Relaxed structures from a DFT study of these cases:
- a Ge dangling bond (backed by two Si and one Ge) with N in place of the Ge near the interface of SiO2 on relaxed Si0.25Ge0.75(001)
- a Ge dangling bond (backed by two Si and one Ge) near the interface of SiO2 on relaxed Si0.25Ge0.75(001)

They can include metastable forms and reference structures, such as a clean host or a free molecule. Learned potentials proposed many of the starting structures, and made any amorphous part.

A periodic cell (Ge69H3NO72Si66), relaxed in HSE06:
211
Lattice="11.2212 0 0 0 11.2212 0 0.0683 0.5976 30.4881" pbc="T T T"
O 10.578 5.582 0.16
O 11.151 0.339 0.367
O 3.595 11.127 0.44
Ge 6.676 1.184 0.498
Ge 1.682 7.436 0.534
O 5.384 9.305 0.463
Si 4.802 4.851 0.722
Si 0.989 1.511 0.792
Si 6.688 6.401 0.758
Si 10.101 10.392 0.832
Si 9.631 4.509 0.925
Si 5.877 8.391 1.734
Si 2.772 0.393 1.805
Ge 5.664 2.95 1.927
Ge 2.913 5.827 1.908
Ge 8.344 0.202 2.033
Ge 0.099 8.665 1.99
Ge 11.06 3.044 2.117
Ge 8.307 5.766 2.359
Ge 4.161 1.627 3.335
Ge 4.292 7.291 3.311
Ge 7.038 9.845 3.337
Ge 1.578 10.06 3.33
Ge 1.444 4.423 3.358
Ge 9.848 7.299 3.449
Ge 9.702 1.617 3.529
Ge 6.991 4.207 3.606
Ge 5.568 0.107 4.703
Ge 0.021 0.156 4.765
Si 2.81 3.02 4.776
Ge 5.552 5.766 4.813
Ge 11.229 5.802 4.802
Si 2.899 8.65 4.767
Si 8.455 8.634 4.849
Si 8.421 2.961 5.007
Ge 1.446 7.247 6.143
Ge 6.972 1.512 6.207
Ge 1.413 1.616 6.16
Si 4.149 4.383 6.191
Si 9.829 4.407 6.239
Ge 7.035 7.193 6.171
Si 4.207 9.999 6.183
Si 9.831 10.004 6.191
Ge 2.815 0.177 7.58
Ge 5.557 2.982 7.574
Ge 11.22 3.001 7.6
Ge 2.786 5.789 7.58
Ge 8.418 5.795 7.62
Ge 5.601 8.615 7.572
Ge 11.214 8.613 7.582
Ge 8.432 11.366 7.6
Ge 4.172 1.606 9.045
Ge 9.799 1.595 9.022
Ge 1.407 4.381 9.036
Ge 6.992 4.364 9.023
Ge 4.172 7.217 8.998
Ge 9.788 7.238 9.049
Ge 1.408 9.989 9.029
Ge 7.018 9.983 9.028
Si 2.807 3.014 10.442
Si 8.418 2.995 10.403
Ge 5.529 5.774 10.422
Ge 11.168 5.758 10.426
Si 2.805 8.598 10.421
Si 8.388 8.639 10.447
Ge 5.601 11.401 10.44
Ge 11.195 11.385 10.448
Ge 1.419 1.614 11.821
Ge 7.035 1.642 11.827
Si 9.767 4.349 11.795
Si 4.136 4.388 11.849
Ge 1.388 7.171 11.792
Ge 6.957 7.22 11.781
Si 4.186 9.979 11.774
Si 9.748 10.019 11.823
Ge 8.342 5.747 13.124
Ge 11.121 8.553 13.131
Ge 11.175 2.997 13.222
Ge 5.622 3.084 13.222
Ge 5.519 8.601 13.221
Ge 2.858 11.388 13.181
Ge 2.697 5.72 13.291
Ge 8.44 11.474 13.28
Ge 1.338 9.961 14.452
Ge 4.279 1.621 14.602
Ge 9.724 7.089 14.566
Ge 7.019 9.986 14.589
Ge 7.005 4.493 14.734
Ge 4.06 7.194 14.655
Ge 9.809 1.732 14.792
Ge 1.281 4.291 14.825
Si 2.554 8.547 15.945
Si 8.428 8.577 15.912
Ge 0.039 11.35 15.988
Ge 5.747 11.451 16.038
Si 2.809 2.855 16.072
Ge 5.524 5.941 16.126
Si 8.566 3.351 16.222
Ge 10.869 5.642 16.244
Ge 3.724 10.345 17.047
Si 10.245 9.5 17.115
Si 2.001 0.837 17.151
N 9.461 4.527 17.242
Si 4.283 4.249 17.336
Si 0.661 7.712 17.263
Si 7.323 1.683 17.403
Si 6.995 7.444 17.397
O 8.516 0.968 18.302
O 7.72 6.348 18.323
O 6.472 8.605 18.449
Si 5.499 2.574 18.529
O 3.415 5.061 18.5
H 3.912 9.961 18.514
Si 8.831 5.257 18.721
O 9.87 9.936 18.661
O 1.821 0.812 18.811
O 4.361 1.41 18.777
O 0.91 7.539 18.888
Si 9.044 11.116 19.394
O 9.969 6.11 19.495
O 1.023 5.012 19.604
Si 3.016 1.476 19.682
Si 2.548 4.556 19.764
O 2.553 2.981 19.901
O 8.046 4.367 19.868
Si 0.279 6.413 19.871
Si 6.673 9.214 19.937
O 5.811 3.048 20.05
O 7.704 10.454 20.018
O 10.017 0.615 20.488
O 5.24 9.735 20.506
Si 6.717 4.142 20.797
O 5.754 5.438 20.986
O 7.208 8.068 20.963
O 3.331 0.846 21.114
O 3.122 5.133 21.141
O 4.108 7.501 21.227
O 0.491 6.906 21.385
Si 4.381 5.971 21.658
Si 4.487 8.985 21.735
Si 10.66 11.477 21.943
O 1.053 11.483 22.133
O 7.04 3.504 22.245
O 3.169 9.761 22.235
O 10.193 9.957 22.177
Si 2.648 11.3 22.348
Si 7.014 8.027 22.571
O 5.612 8.793 22.911
Si 0.498 6.763 22.986
O 10.046 1.251 23.051
O 7.013 6.508 23.098
O 4.343 5.838 23.273
O 8.221 8.733 23.322
O 11.032 5.372 23.415
Si 9.762 9.104 23.462
O 1.971 6.882 23.628
O 10.789 7.898 23.63
O 3.186 0.64 23.766
Si 6.655 3.042 23.753
O 5.279 2.211 23.922
O 7.782 1.992 24.225
Si 9.381 1.921 24.359
Si 3.256 6.281 24.395
O 9.912 3.408 24.532
Si 7.198 5.911 24.592
O 6.601 4.402 24.65
Si 10.157 4.968 24.707
Si 4.187 1.392 24.797
O 9.797 9.955 24.792
O 8.785 5.806 24.855
O 2.862 5.002 25.282
O 3.912 7.399 25.362
O 3.31 2.457 25.624
O 6.498 6.956 25.628
O 9.749 1.123 25.713
O 4.841 11.605 25.907
O 11.001 5.231 26.05
Si 10.258 10.848 26.004
O 0.651 10.799 26.115
Si 3.275 3.881 26.358
Si 5.178 7.598 26.357
O 5.232 9.166 26.785
O 4.684 4.215 27.069
Si 4.557 10.601 27.166
O 2.95 10.473 27.329
O 9.623 10.237 27.358
Si 1.464 11.041 27.493
O 2.212 3.83 27.55
Si 10.758 5.108 27.631
O 5.003 6.743 27.721
O 1.359 1.388 27.812
O 9.259 5.612 27.993
O 10.972 3.571 28.136
Si 5.25 5.213 28.199
O 6.813 4.818 28.339
O 0.619 6.085 28.346
Si 1.209 2.884 28.363
O 5.072 11.147 28.63
Si 10.351 9.747 28.709
O 0.687 10.23 28.663
O 10.387 8.156 28.912
Si 8.081 5.471 29.087
O 4.532 5.047 29.639
Si 0.205 7.08 29.557
H 7.436 2.348 29.75
O 7.54 6.864 29.765
O 1.58 2.867 29.931
O 9.54 10.407 29.932
O 8.662 4.508 30.273
Si 5.112 11.337 30.269
H 2.752 9.053 30.481

A periodic cell (Ge69H3NO72Si66, charge -1, net moment 1 μB), relaxed in HSE06:
211
Lattice="11.2212 0 0 0 11.2212 0 0.0683 0.5976 30.4881" pbc="T T T"
O 10.626 5.532 0.146
O 11.154 0.346 0.362
O 3.596 11.144 0.434
Ge 6.688 1.189 0.498
Ge 1.697 7.439 0.522
O 5.381 9.315 0.471
Si 4.812 4.851 0.726
Si 0.986 1.518 0.808
Si 6.69 6.41 0.753
Si 10.102 10.403 0.833
Si 9.635 4.501 0.915
Si 5.887 8.397 1.736
Si 2.78 0.405 1.807
Ge 5.684 2.957 1.929
Ge 2.928 5.834 1.903
Ge 8.355 0.212 2.04
Ge 0.115 8.674 1.975
Ge 11.058 3.048 2.129
Ge 8.326 5.781 2.341
Ge 4.18 1.634 3.332
Ge 1.462 4.43 3.349
Ge 4.31 7.295 3.309
Ge 7.055 9.848 3.336
Ge 1.596 10.065 3.322
Ge 9.872 7.309 3.437
Ge 9.715 1.617 3.542
Ge 7.02 4.218 3.599
Ge 5.593 0.118 4.698
Ge 0.048 0.163 4.766
Si 2.836 3.033 4.769
Ge 0.038 5.818 4.791
Ge 5.581 5.775 4.808
Si 8.484 8.644 4.842
Si 2.922 8.66 4.761
Si 8.445 2.975 5.009
Ge 1.476 7.259 6.14
Ge 6.998 1.521 6.207
Ge 1.445 1.628 6.153
Si 4.18 4.393 6.186
Si 9.867 4.424 6.222
Ge 7.07 7.202 6.164
Si 4.235 10.011 6.173
Si 9.86 10.011 6.189
Ge 2.853 0.193 7.57
Ge 8.467 0.159 7.598
Ge 0.036 3.023 7.586
Ge 5.59 2.995 7.573
Ge 2.824 5.804 7.576
Ge 8.467 5.81 7.607
Ge 0.029 8.628 7.582
Ge 5.638 8.631 7.558
Ge 4.208 1.616 9.043
Ge 9.841 1.62 9.007
Ge 1.444 4.396 9.03
Ge 7.054 4.371 9.002
Ge 4.223 7.231 8.988
Ge 9.829 7.251 9.047
Ge 1.451 10.011 9.021
Ge 7.053 9.993 9.023
Si 2.848 3.032 10.434
Si 8.469 3.008 10.402
Ge 5.611 5.792 10.389
Ge 11.211 5.773 10.425
Si 2.855 8.618 10.404
Si 8.432 8.655 10.443
Ge 0.023 11.424 10.43
Ge 5.644 11.416 10.438
Ge 1.455 1.644 11.828
Ge 7.088 1.647 11.826
Si 4.225 4.407 11.792
Si 9.815 4.363 11.802
Ge 1.442 7.198 11.77
Ge 7.023 7.22 11.788
Si 4.233 9.991 11.773
Si 9.793 10.062 11.79
Ge 11.164 8.6 13.081
Ge 11.224 3.031 13.248
Ge 5.677 3.107 13.199
Ge 2.813 5.748 13.209
Ge 8.409 5.758 13.157
Ge 5.579 8.608 13.213
Ge 2.9 11.408 13.172
Ge 8.504 0.27 13.286
Ge 1.372 9.983 14.437
Ge 9.833 7.134 14.539
Ge 4.342 1.632 14.583
Ge 4.115 7.211 14.646
Ge 7.091 9.968 14.59
Ge 1.429 4.372 14.735
Ge 7.054 4.478 14.743
Ge 9.822 1.776 14.818
Si 2.623 8.596 15.93
Si 8.498 8.553 15.934
Si 2.867 2.883 16.032
Ge 0.061 11.375 15.964
Ge 5.762 11.407 16.011
Ge 11.146 5.795 16.117
Ge 5.569 5.938 16.114
Si 8.48 3.272 16.317
Ge 3.757 10.38 17.014
Si 2.026 0.867 17.112
Si 10.31 9.518 17.115
Si 0.771 7.791 17.225
Si 4.329 4.248 17.335
Si 7.261 1.574 17.373
Si 7.033 7.414 17.421
N 9.171 4.23 17.502
O 8.46 0.873 18.28
O 7.669 6.331 18.411
O 6.471 8.6 18.438
Si 5.511 2.554 18.535
O 3.455 5.041 18.511
H 3.942 9.993 18.48
O 9.914 9.926 18.669
O 1.817 0.836 18.773
O 4.352 1.415 18.804
Si 8.748 5.18 18.804
O 0.912 7.525 18.859
Si 9.032 11.072 19.386
O 1.006 4.984 19.498
O 9.939 6.088 19.466
Si 2.994 1.482 19.677
Si 2.523 4.552 19.734
Si 0.249 6.375 19.794
O 2.546 2.983 19.93
Si 6.655 9.18 19.937
O 5.83 3.049 20.048
O 7.722 10.385 20.05
O 8.027 4.467 20.113
O 9.978 0.604 20.491
O 5.222 9.719 20.506
Si 6.65 4.155 20.872
O 5.65 5.424 21.031
O 7.148 8.026 20.98
O 3.271 0.837 21.115
O 3.017 5.159 21.135
O 4.031 7.511 21.231
O 0.49 6.812 21.338
Si 4.28 5.977 21.663
Si 4.443 8.985 21.729
Si 10.602 11.466 21.946
O 3.129 9.767 22.239
O 10.152 9.94 22.181
O 0.993 11.484 22.159
O 6.918 3.493 22.321
Si 2.592 11.299 22.35
Si 6.957 8.015 22.585
Si 0.434 6.683 22.932
O 5.551 8.777 22.919
O 9.956 1.223 23.058
O 6.968 6.502 23.132
O 4.258 5.843 23.279
O 8.147 8.762 23.333
O 10.977 5.291 23.392
Si 9.711 9.059 23.439
O 10.671 7.797 23.531
O 1.873 6.845 23.658
O 3.119 0.635 23.778
Si 6.574 3.038 23.821
O 5.203 2.207 23.986
O 7.711 1.994 24.282
Si 9.311 1.884 24.379
Si 3.18 6.272 24.407
O 9.88 3.354 24.594
Si 7.151 5.898 24.62
O 6.526 4.402 24.716
Si 10.115 4.924 24.703
Si 4.108 1.371 24.827
O 9.846 9.842 24.808
O 8.74 5.757 24.864
O 2.832 4.983 25.305
O 3.849 7.39 25.373
O 9.666 1.036 25.706
O 3.232 2.426 25.671
O 6.455 6.956 25.65
O 4.777 11.577 25.92
O 10.974 5.223 26.032
Si 10.23 10.786 26.005
O 0.623 10.809 26.142
Si 3.24 3.864 26.381
Si 5.119 7.581 26.364
O 5.171 9.144 26.81
O 4.659 4.175 27.087
Si 4.513 10.587 27.19
O 9.594 10.178 27.361
O 2.909 10.479 27.383
Si 1.423 11.052 27.525
O 2.185 3.842 27.58
Si 10.74 5.126 27.615
O 4.943 6.713 27.722
O 1.311 1.397 27.848
O 9.242 5.632 27.981
O 10.947 3.597 28.153
Si 5.227 5.191 28.201
O 6.8 4.826 28.326
O 0.603 6.122 28.304
Si 1.177 2.899 28.388
O 5.064 11.142 28.635
Si 10.316 9.735 28.73
O 0.648 10.226 28.684
O 10.356 8.151 28.974
Si 8.067 5.481 29.076
Si 0.213 7.077 29.557
H 7.444 2.343 29.742
O 4.533 5.024 29.651
O 7.53 6.874 29.752
O 1.563 2.89 29.95
O 9.51 10.429 29.938
O 8.655 4.52 30.261
Si 5.114 11.344 30.273
H 2.761 9.051 30.449

A periodic cell (Ge69H3NO72Si66, charge -2), relaxed in HSE06:
211
Lattice="11.2212 0 0 0 11.2212 0 0.0683 0.5976 30.4881" pbc="T T T"
O 10.644 5.508 0.126
O 11.155 0.356 0.352
O 3.596 11.159 0.424
Ge 6.694 1.196 0.496
Ge 1.702 7.443 0.512
O 5.377 9.323 0.473
Si 4.816 4.854 0.726
Si 6.689 6.418 0.747
Si 0.984 1.526 0.814
Si 10.102 10.415 0.828
Si 9.635 4.502 0.904
Si 5.892 8.405 1.736
Si 2.785 0.416 1.805
Ge 5.696 2.966 1.929
Ge 2.936 5.842 1.898
Ge 8.362 0.222 2.043
Ge 0.122 8.686 1.964
Ge 11.057 3.056 2.131
Ge 8.335 5.795 2.327
Ge 4.191 1.641 3.328
Ge 1.472 4.438 3.344
Ge 4.321 7.302 3.306
Ge 7.065 9.854 3.333
Ge 1.607 10.073 3.316
Ge 9.886 7.318 3.429
Ge 9.724 1.624 3.548
Ge 7.038 4.229 3.593
Ge 5.609 0.129 4.695
Ge 0.065 0.173 4.766
Si 2.851 3.044 4.763
Ge 0.056 5.831 4.783
Ge 5.599 5.786 4.805
Si 2.936 8.671 4.756
Si 8.501 8.654 4.837
Si 8.46 2.989 5.01
Ge 1.494 7.271 6.137
Ge 7.015 1.532 6.204
Ge 1.465 1.641 6.151
Si 4.198 4.403 6.181
Si 9.89 4.438 6.216
Ge 7.091 7.212 6.161
Si 4.253 10.021 6.167
Si 9.878 10.02 6.186
Ge 2.877 0.206 7.567
Ge 8.49 0.174 7.595
Ge 0.06 3.041 7.582
Ge 5.614 3.008 7.571
Ge 2.846 5.816 7.573
Ge 8.497 5.824 7.602
Ge 0.05 8.641 7.58
Ge 5.66 8.645 7.553
Ge 4.234 1.628 9.042
Ge 9.868 1.638 9.002
Ge 1.47 4.411 9.032
Ge 7.092 4.378 8.993
Ge 4.251 7.241 8.984
Ge 9.855 7.264 9.049
Ge 1.474 10.025 9.018
Ge 7.077 10.006 9.02
Ge 0.052 0.225 10.426
Ge 5.675 0.211 10.44
Si 2.88 3.046 10.433
Si 8.504 3.024 10.404
Ge 5.653 5.801 10.373
Ge 11.239 5.788 10.431
Si 2.881 8.631 10.395
Si 8.459 8.674 10.44
Ge 1.481 1.666 11.832
Ge 7.127 1.659 11.829
Si 4.276 4.42 11.776
Si 9.848 4.375 11.813
Ge 1.476 7.216 11.771
Ge 7.06 7.224 11.78
Si 4.26 10.002 11.767
Si 9.822 10.087 11.783
Ge 11.178 8.616 13.069
Ge 5.721 3.124 13.2
Ge 2.862 5.75 13.182
Ge 8.463 5.794 13.171
Ge 5.61 8.609 13.196
Ge 2.927 11.421 13.166
Ge 8.547 0.292 13.299
Ge 0.059 3.068 13.267
Ge 1.395 9.994 14.426
Ge 4.38 1.638 14.573
Ge 9.922 7.134 14.565
Ge 4.137 7.227 14.634
Ge 7.128 9.955 14.57
Ge 1.468 4.458 14.74
Ge 7.101 4.499 14.747
Ge 9.861 1.817 14.838
Si 8.533 8.547 15.925
Si 2.622 8.593 15.925
Si 2.894 2.906 15.995
Ge 0.081 11.38 15.96
Ge 5.757 11.355 15.983
Ge 5.589 5.946 16.105
Ge 11.065 5.68 16.178
Si 8.431 3.231 16.367
Ge 3.753 10.374 16.991
Si 2.051 0.891 17.088
Si 10.354 9.497 17.106
Si 0.773 7.721 17.151
Si 7.239 1.494 17.323
Si 4.36 4.239 17.323
Si 7.054 7.413 17.42
N 8.867 3.983 17.765
O 8.435 0.782 18.23
O 7.671 6.346 18.433
O 6.466 8.598 18.438
Si 5.561 2.551 18.509
O 3.49 5.01 18.524
H 3.95 10.012 18.464
O 9.95 9.896 18.668
O 1.843 0.881 18.754
O 4.39 1.433 18.836
O 0.924 7.481 18.81
Si 8.683 5.152 18.894
O 1.006 4.931 19.443
O 9.946 6.052 19.427
Si 9.036 11.032 19.358
Si 3.02 1.49 19.678
Si 2.524 4.54 19.725
Si 0.255 6.331 19.732
Si 6.65 9.166 19.937
O 2.593 2.984 20.003
O 5.941 3.071 20
O 7.744 10.344 20.063
O 8.036 4.639 20.331
O 9.965 0.591 20.467
O 5.223 9.724 20.517
Si 6.628 4.186 20.916
O 7.118 8.009 20.993
O 3.263 0.809 21.111
O 2.945 5.202 21.13
O 5.574 5.41 21.05
O 4.001 7.528 21.234
O 0.495 6.745 21.296
Si 4.219 5.992 21.664
Si 4.428 8.996 21.731
Si 10.575 11.469 21.927
O 10.125 9.949 22.191
O 0.967 11.487 22.157
O 3.112 9.767 22.257
Si 2.566 11.297 22.345
O 6.829 3.484 22.356
Si 6.929 8.013 22.594
Si 0.398 6.632 22.883
O 5.525 8.777 22.932
O 9.918 1.236 23.032
O 6.939 6.501 23.149
O 4.206 5.854 23.282
O 8.112 8.776 23.346
O 10.947 5.243 23.376
O 10.599 7.735 23.439
Si 9.687 9.032 23.42
O 1.809 6.825 23.668
O 3.076 0.641 23.781
Si 6.529 3.036 23.854
O 5.161 2.207 24.03
O 7.677 1.993 24.296
Si 9.276 1.867 24.367
Si 3.129 6.27 24.409
O 9.856 3.327 24.633
Si 7.123 5.893 24.632
Si 10.09 4.902 24.696
Si 4.06 1.361 24.842
O 6.492 4.401 24.75
O 9.898 9.749 24.82
O 8.714 5.737 24.865
O 2.809 4.973 25.31
O 3.803 7.385 25.38
O 9.622 0.973 25.666
O 3.185 2.411 25.698
O 6.424 6.955 25.66
O 4.737 11.562 25.925
O 10.956 5.221 26.018
Si 10.222 10.746 25.992
O 0.611 10.819 26.153
Si 3.216 3.859 26.388
Si 5.08 7.572 26.365
O 5.132 9.133 26.82
O 4.64 4.159 27.091
Si 4.488 10.581 27.203
O 9.581 10.155 27.356
O 2.885 10.488 27.415
Si 1.399 11.064 27.541
O 2.166 3.856 27.592
Si 10.726 5.142 27.602
O 4.906 6.7 27.721
O 1.28 1.409 27.863
O 9.228 5.647 27.968
O 10.93 3.618 28.159
Si 5.212 5.181 28.2
O 6.789 4.833 28.315
O 0.589 6.149 28.275
Si 1.157 2.914 28.4
O 5.063 11.142 28.635
Si 10.295 9.735 28.737
O 0.625 10.231 28.693
O 10.338 8.155 29
Si 8.056 5.49 29.066
Si 0.212 7.081 29.551
H 7.448 2.341 29.735
O 4.531 5.011 29.654
O 7.52 6.884 29.739
O 9.492 10.448 29.935
O 1.553 2.908 29.957
O 8.649 4.53 30.249
Si 5.115 11.353 30.273
H 2.762 9.05 30.424

A periodic cell (Ge69H3NO72Si66, charge +1, net moment 1 μB), relaxed in HSE06:
211
Lattice="11.2212 0 0 0 11.2212 0 0.0683 0.5976 30.4881" pbc="T T T"
O 10.594 5.582 0.163
O 11.155 0.34 0.374
O 3.603 11.125 0.436
Ge 6.681 1.18 0.482
Ge 1.687 7.437 0.512
O 5.391 9.304 0.456
Si 4.805 4.848 0.709
Si 6.697 6.396 0.746
Si 0.994 1.514 0.784
Si 10.105 10.391 0.822
Si 9.638 4.508 0.909
Si 5.883 8.391 1.723
Si 2.78 0.391 1.796
Ge 5.67 2.946 1.916
Ge 2.914 5.826 1.895
Ge 8.345 0.204 2.028
Ge 0.106 8.658 1.98
Ge 11.062 3.046 2.115
Ge 8.316 5.764 2.351
Ge 4.167 1.628 3.324
Ge 1.449 4.424 3.344
Ge 4.29 7.29 3.295
Ge 7.046 9.843 3.326
Ge 1.58 10.058 3.315
Ge 9.853 7.299 3.435
Ge 9.701 1.618 3.518
Ge 6.996 4.206 3.59
Ge 5.574 0.106 4.7
Ge 0.028 0.155 4.761
Si 2.816 3.02 4.772
Ge 0.013 5.801 4.801
Ge 5.554 5.772 4.806
Si 2.902 8.647 4.764
Si 8.458 8.632 4.847
Si 8.421 2.961 5.008
Ge 1.45 7.248 6.134
Ge 6.973 1.511 6.201
Ge 1.417 1.617 6.151
Si 4.155 4.385 6.179
Si 9.831 4.408 6.229
Ge 7.038 7.192 6.163
Si 4.209 9.999 6.172
Si 9.836 10.004 6.179
Ge 2.819 0.175 7.583
Ge 5.557 2.983 7.58
Ge 11.225 2.999 7.603
Ge 2.792 5.788 7.585
Ge 8.42 5.795 7.625
Ge 5.603 8.614 7.576
Ge 11.217 8.613 7.587
Ge 8.437 11.362 7.605
Ge 4.172 1.606 9.043
Ge 9.8 1.597 9.018
Ge 1.41 4.382 9.033
Ge 6.992 4.366 9.02
Ge 4.173 7.22 8.996
Ge 9.789 7.239 9.045
Ge 1.411 9.991 9.026
Ge 7.017 9.985 9.025
Si 8.419 2.994 10.411
Ge 5.53 5.775 10.434
Ge 11.172 5.76 10.433
Si 2.805 8.598 10.432
Si 2.808 3.013 10.452
Si 8.389 8.638 10.456
Ge 5.603 11.402 10.451
Ge 11.197 11.386 10.457
Ge 1.418 1.614 11.827
Ge 7.034 1.645 11.832
Si 9.767 4.351 11.796
Ge 1.388 7.172 11.797
Ge 6.954 7.225 11.787
Si 4.185 9.981 11.778
Si 9.747 10.021 11.825
Si 4.134 4.391 11.853
Ge 8.342 5.748 13.135
Ge 11.119 8.553 13.142
Ge 11.173 3 13.233
Ge 5.621 3.085 13.235
Ge 5.516 8.603 13.235
Ge 2.859 11.388 13.194
Ge 2.694 5.72 13.304
Ge 8.44 11.475 13.29
Ge 1.337 9.962 14.458
Ge 4.278 1.622 14.612
Ge 9.722 7.091 14.572
Ge 7.018 9.99 14.596
Ge 7.002 4.498 14.742
Ge 4.057 7.195 14.663
Ge 9.808 1.731 14.799
Ge 1.278 4.293 14.836
Si 8.425 8.578 15.918
Si 2.551 8.547 15.954
Ge 0.037 11.349 15.996
Ge 5.745 11.451 16.05
Si 2.809 2.857 16.082
Ge 5.52 5.943 16.137
Si 8.563 3.353 16.231
Ge 10.862 5.642 16.259
Si 10.239 9.5 17.124
Ge 3.722 10.346 17.056
Si 1.999 0.838 17.16
N 9.462 4.529 17.244
Si 4.281 4.252 17.348
Si 0.656 7.714 17.273
Si 7.321 1.686 17.415
Si 6.991 7.447 17.407
O 8.52 0.969 18.297
O 7.716 6.342 18.317
Si 5.493 2.572 18.543
O 3.409 5.069 18.498
O 6.47 8.608 18.452
H 3.916 9.958 18.52
Si 8.828 5.258 18.73
O 9.863 9.935 18.665
O 1.818 0.807 18.815
O 4.355 1.407 18.776
O 0.908 7.542 18.892
Si 9.04 11.119 19.4
O 9.966 6.117 19.494
O 1.019 5.017 19.603
Si 3.011 1.476 19.688
Si 2.543 4.56 19.767
O 2.549 2.983 19.885
O 8.041 4.362 19.867
Si 0.276 6.417 19.878
Si 6.667 9.219 19.943
O 7.693 10.463 20.014
O 5.805 3.046 20.06
O 10.014 0.617 20.488
O 5.231 9.735 20.505
Si 6.714 4.142 20.805
O 5.753 5.439 20.986
O 7.207 8.075 20.966
O 3.326 0.852 21.12
O 3.123 5.128 21.142
O 4.102 7.5 21.223
O 0.492 6.912 21.388
Si 4.379 5.972 21.66
Si 4.479 8.983 21.735
Si 10.654 11.473 21.945
O 1.047 11.483 22.133
O 7.043 3.504 22.25
O 3.16 9.76 22.231
O 10.187 9.952 22.171
Si 2.641 11.299 22.351
Si 7.01 8.031 22.576
O 5.603 8.792 22.91
Si 0.495 6.765 22.99
O 10.034 1.243 23.053
O 7.012 6.511 23.097
O 4.341 5.842 23.274
O 8.212 8.742 23.328
O 11.032 5.37 23.408
Si 9.757 9.105 23.46
O 1.968 6.887 23.632
O 10.778 7.894 23.63
O 3.18 0.637 23.767
Si 6.651 3.041 23.757
O 5.272 2.214 23.919
O 7.774 1.991 24.233
Si 9.374 1.919 24.36
Si 3.253 6.284 24.395
O 9.909 3.405 24.523
Si 7.199 5.911 24.59
O 6.596 4.403 24.651
Si 10.155 4.964 24.698
Si 4.183 1.392 24.793
O 9.804 9.959 24.788
O 8.785 5.803 24.853
O 2.86 5.002 25.28
O 3.911 7.398 25.366
O 3.304 2.453 25.625
O 6.5 6.954 25.629
O 9.748 1.126 25.716
O 4.838 11.604 25.902
O 11.003 5.223 26.04
Si 10.258 10.852 26
O 0.652 10.804 26.119
Si 3.274 3.88 26.352
Si 5.18 7.597 26.354
O 5.235 9.164 26.785
O 4.684 4.212 27.063
Si 4.556 10.598 27.156
O 2.951 10.468 27.335
O 9.621 10.236 27.354
O 2.215 3.832 27.55
Si 1.466 11.039 27.494
Si 10.761 5.103 27.618
O 5.006 6.744 27.723
O 1.365 1.383 27.828
O 9.264 5.612 27.988
O 10.974 3.57 28.138
Si 5.25 5.212 28.188
O 6.813 4.814 28.339
O 0.619 6.084 28.337
Si 1.212 2.885 28.359
O 5.076 11.147 28.622
Si 10.35 9.746 28.7
O 0.687 10.225 28.664
O 10.38 8.156 28.916
Si 8.084 5.469 29.073
Si 0.204 7.079 29.543
O 4.534 5.044 29.634
H 7.448 2.355 29.744
O 7.548 6.862 29.76
O 1.581 2.875 29.931
O 9.54 10.407 29.929
O 8.667 4.51 30.267
Si 5.115 11.332 30.253
H 2.764 9.056 30.479
